DFT results

Calculations on ordered Hf0.75Zr0.25O2 (P-4m2, no. 115) (-1.2% isotropic strain within the (001) plane) with PET-OMAD-S (machine-learned potential) yield a ΔE vs. the undeformed cell of 5.664 meV/atom and an avg. in-plane stress (+ = tension) of -7.053 GPa. With PBEsol+U, we obtain for Y2PbTiO6 (R32, no. 155) a harmonic mean of the directional hole effective masses of 3.759 m_0. Calculations on In2GaAlP4 (P3m1) with PBE yield a mean atomic volume of 23.6 Å3/atom. With r2SCAN, we obtain for a 2D form of GeSb2Te4 (remark: doubtful) an electron affinity χ of 4.11 eV. Calculations on trigonal Se with r2SCAN yield a harmonic mean of the directional hole effective masses of 0.487 m_0. As measured, Se (P3121) has a hole mass of 1.4 m_e (trigonal, density-of-states). Calculations on Cd3Al2Ge3C2 (P-6m2, no. 187) (at p = 3 GPa) with PBEsol yield an average DOS within approximately ±0.2 eV of the Fermi level of 0.404 states/eV per atom. Calculations on Si3CO8 (C2, no. 5) with HSE06@PBE yield a calculated electronic band gap of 7.86 eV. With PBEsol, we obtain for L12 LaSn3 (remark: doubtful: the k-mesh, or the interpolation on it, may be too coarse) an average DOS within approximately ±0.2 eV of the Fermi level of 0.623 states/eV per atom and an average Fermi velocity of 5.906 10⁵ m/s. Calculations on MnFePd2 (I-4m2, no. 119) with PET-OMat-S (machine-learned potential) yield a mean atomic volume of 14.4 Å3/atom. Calculations on a 2D form of Ta2CS2 with LDA (VWN) yield a calculated electronic band gap of 0.00 eV. With PBE, we obtain for InGaY2N4 (P-42m, no. 111) (-0.75% isotropic strain within the (100) plane) a mean atomic volume of 16.0 Å3/atom. Calculations on ordered W0.5Mo0.5Te2 (P-6m2, no. 187) with LDA yield an electron effective mass m* of 0.46 m_0. With MACE-MPA-0 (machine-learned potential), we obtain for Fe2BSb (P21) (+0.75% biaxial strain in the (001) plane) a ΔE vs. the undeformed cell of 0.751 meV/atom and an avg. in-plane stress (+ = tension) of 1.145 GPa. With HSE06, we obtain for CsBaClBr2 (P4/mmm, no. 123) (in the unit cell of CsPbClBr2) a calculated Eg (direct) of 5.553 eV. With PBE, we obtain for D022 VAl3 a mean atomic volume of 14.7 Å3/atom. Calculations on HfTa2Nb2N5 (I4mm, no. 107) with PBE yield a mean atomic volume of 11.0 Å3/atom. With PBE+D3(BJ), we obtain for HfSe2 (Pa-3, no. 205) (remark: doubtful) a Hill Young's modulus EH of 87.09 GPa. Calculations on CuSn4 (Ccce, no. 68) with PBEsol yield an average DOS within approximately ±0.2 eV of the Fermi level of 0.429 states/eV per atom. Calculations on Sc5C3N (P63mc) (at 6 GPa) with MACE-MPA-0 (machine-learned potential) yield a mean atomic volume of 14.5 Å3/atom. With PBEsol, we obtain for KVOS (Pmm2, no. 25) a crystal density of 2.783 g/cc, a mean nearest-neighbour distance of 2.159 Å, a length of lattice vector a of 3.382 Å, a cell length b of 4.095 Å, a cell parameter along the c axis of 5.952 Å and a mean S-site bond distance (CN = 2) of 2.285 Å. Calculations on HgZnSSe (P3m1, no. 156) with CHGNet 0.3.0+D3(BJ) (machine-learned potential) yield a frequency of the lowest Γ-point optical mode (negative values denote imaginary frequencies) of 32.05 cm⁻¹. Calculations on λ-Fe2W with PBEsol (remark: doubtful) yield a net magnetization of 0.39 μB per atom. With rev-vdW-DF2, we obtain for ordered Si1.5Ge0.5C (P3m1, no. 156) (at p = 6 GPa) a length of lattice vector a of 2.991 Å, a cell parameter along the c axis of 20.19 Å, a crystal density of 3.840 g/cc, a mean nearest-neighbour distance of 1.958 Å, a shortest C–X distance (X in the first shell) of 1.839 Å and a maximum distance from C to its first-shell neighbors of 1.902 Å. Calculations on Ge3Sb2S3Te3 (Cm, no. 8) (-1.5% isotropic strain within the (100) plane) with r2SCAN yield a maximum distance from Te to its first-shell neighbors of 3.353 Å and a relative change in the (100) interplanar spacing of 0.941 %.